GaIn8Ag3 (101) (P422, #89) / r²SCAN / surface energy σ: 0.53 J m-2
W3Ta2Si10 (105) (I4/mmm, #139) / r2SCAN+rVV10 / surface energy σ: 2.53 J m-2
Rb16PdGe7Cl46 (I4/mmm), (112) surface / r2SCAN+rVV10 / surface energy σ: 0.22 J m-2
Mo3Bi2Te3 (40-1) (C2/m, #12) / r2SCAN+rVV10 / surface energy σ: 0.30 J m-2
Tl5SrTiNbSe8 (P21), (11-1) surface / r2SCAN+rVV10 / surface energy σ: 0.28 J m-2
TlAuTi (311) (F-43m, #216) / r²SCAN (remark: may be polar) / surface energy σ: 1.25 J m-2
Pt5Mg5Sb (0001) (P3m1, #156) / r2SCAN+rVV10 / surface energy σ: 1.01 J m-2
BaGa2Al2 (I4/mmm), (103) surface / r²SCAN / surface energy σ: 0.76 J m-2
CrZnTe2 (102) (I-42d, #122) / r²SCAN / surface energy σ: 0.34 J m-2
ordered Hg0.5Cd0.5Te (01-15) (R3m, #160) / r²SCAN (remark: may be polar) / surface energy σ: 0.28 J m-2
ordered InAs0.25P0.75 (230) (Pmn21, #31) / r2SCAN+rVV10 / surface energy σ: 0.73 J m-2
IrTe3 (001) (Pnnm, #58) / r2SCAN+rVV10 (remark: may be polar) / surface energy σ: 0.73 J m-2
Fe5CoB2 (Pmn21), (110) surface / r²SCAN / surface energy σ: 2.58 J m-2
ZrY3O6 (11-20) (R-3, #148) / r²SCAN (remark: perhaps lowered by a distortion) / surface energy σ: 1.05 J m-2
In5F12 (Im-3), (210) surface / r2SCAN+rVV10 / surface energy σ: 0.34 J m-2
SnNi2Hf2 (101) (P42/mnm, #136), nonmagnetic calculation / r²SCAN / surface energy σ: 1.80 J m-2
ordered Zr0.5Ti0.5O2 (010) (Pc, #7) / r2SCAN+rVV10 / surface energy σ: 1.51 J m-2
BiIr3S6 (P-31c), (0001) surface / r²SCAN / surface energy σ: 0.41 J m-2
CsRbCdSnTe4 (Fdd2), (010) surface / r2SCAN+rVV10 / surface energy σ: 0.24 J m-2
ScZr4Os5 (C2/m), (10-1) surface / r²SCAN / surface energy σ: 2.85 J m-2
LiScPt (Cmcm), (010) surface, another cut / r2SCAN+rVV10 / surface energy σ: 1.35 J m-2
Ir4Ge5Te3 (P1), (11-1) surface / r2SCAN+rVV10 / surface energy σ: 1.21 J m-2
Co4Ge3Sb6Se3 (10-11) (R-3, #148), nonmagnetic calculation / r²SCAN / surface energy σ: 0.82 J m-2
Ir3Hf5B (21-30) (P63/mcm, #193) / GGA-PBEsol / surface energy σ: 2.25 J m-2